Within LAK + Boltzmann transport with a constant mean free path, body-centered cubic vanadium (r2SCAN lattice parameters and atomic positions) (remark: not checked against measurements) is found to have a transverse ordinary magnetoresistance Δρ/ρ<sub>0</sub> (three-axis mean, B × mean free path = 100 T·nm) of 0.14 %, a transverse ordinary magnetoresistance Δρ/ρ<sub>0</sub> (three-axis mean, B × mean free path = 1000 T·nm) of 8.0 %, an orbital Δρ/ρ (B ∥ I, three-axis average, Bℓ = 100 T nm) of 0.060 % and an orbital Δρ/ρ (B ∥ I, three-axis average, Bℓ = 1000 T nm) of 2.2 %.